PBEsol on HSE06 geometries run on diamond cubic Si [Fd-3m, no. 227], Pt–O complex (Pt(Si)–O(i)), charge -1, spin 1/2, about Cs symmetry, nucleus: Si with 4 Si at 2.33 to 2.37 Å, 3.99 Å from the atom with the most spin, mean of 2 alike (remark: not a gapped ground state in this method; sensitive to the k-mesh) finished: ∫(ρ↑ − ρ↓) dV over the atom's Voronoi cell = 0.016 electrons